Computed values

## SrZnCdGeSi in C2, No. 5
SOGGA results
remark: doubtful: the cell and its end members may not have kept one structure
ΔH_mix relative to SrZn2GeSi (I4mm) and SrCd2GeSi (I4mm): 26.82 meV atom⁻¹